DFT results

intermetallic Nb4VRh5 (P4/mmm) / r2SCAN / compression modulus: 237 GPa
CsO18P6VZn (P1) / r²SCAN+U / compression modulus: 42 GPa
palladium gold oxide PdAu2O4 (P4/ncc) / r2SCAN / compression modulus: 159 GPa
HfTi4S8 (R-3m) / r2SCAN / compression modulus: 75 GPa